Simulation summary

HSE06 predicts that Sr2SbH [P4/nmm, #129] has a calculated smallest direct gap of 1.76 eV, a calculated Eg^SOC of 1.31 eV and a calculated smallest direct gap including spin–orbit coupling (SOC) of 1.57 eV.